Calculated properties

PdAu4Ag3, (100)-oriented slab, t_film ≈ 10 Å, surface ∥ parent {110}_tet; GGA-PBEsol; electronic density of states near the Fermi level (within about 0.2 eV) 0.276 states/eV per atom
CrRu3 [P6_3/mmc], (0001) facet, film thickness 8.4 Å; GGA-PBEsol; electronic density of states near the Fermi level (within about 0.2 eV) 1.091 states/eV per atom
TiAuAl [I4mm], (100) facet, film thickness 8.8 Å; v2-sregTM; electronic density of states near the Fermi level (within about 0.2 eV) 0.787 states/eV per atom
TaAlN2 [P3m1], (11-20) facet, film thickness 7.8 Å; HSEsol; electronic density of states near the Fermi level (within about 0.2 eV) 0.247 states/eV per atom
WMn2Si [Fm-3m], (110) facet, film thickness 6.1 Å; GGA-PBEsol; electronic density of states near the Fermi level (within about 0.2 eV) 0.977 states/eV per atom; spin polarisation near the Fermi level -25.97 %; largest local magnetic moment (spin contribution) 1.181 μB
VO [P4/nmm], (100) facet, film thickness 12.6 Å; GGA-PBEsol; electronic density of states near the Fermi level (within about 0.2 eV) 0.639 states/eV per atom
LaPtAuSi2 [P4/nmm], (100) facet, film thickness 12.9 Å; r²SCAN; electronic density of states near the Fermi level (within about 0.2 eV) 0.451 states/eV per atom
Fe3Pd5 [P4/mmm], (110) surface, 7.6 Å film; HSEsol; electronic density of states near the Fermi level (within about 0.2 eV) 0.347 states/eV per atom; spin polarisation near the Fermi level -40.28 %; largest local magnetic moment (spin contribution) 3.536 μB
MnFeNi2 [R3m], (11-20) facet, film thickness 7.3 Å; optPBE-vdW (remark: doubtful); electronic density of states near the Fermi level (within about 0.2 eV) 1.286 states/eV per atom; spin polarisation near the Fermi level -25.72 %; largest local magnetic moment (spin contribution) 3.180 μB
SmZn2Al2 [I4/mmm], (100) facet, film thickness 6.2 Å; GGA-PBEsol (remark: not the ground state); electronic density of states near the Fermi level (within about 0.2 eV) 2.502 states/eV per atom; spin polarisation near the Fermi level 80.48 %; largest local magnetic moment (spin contribution) 5.735 μB
TiTa2W8 [C2/m], (001) facet, film thickness 13.7 Å; HSE; electronic density of states near the Fermi level (within about 0.2 eV) 0.528 states/eV per atom
MgAg2Cu [Fm-3m], (110) facet, film thickness 8.9 Å; r²SCAN; electronic density of states near the Fermi level (within about 0.2 eV) 0.383 states/eV per atom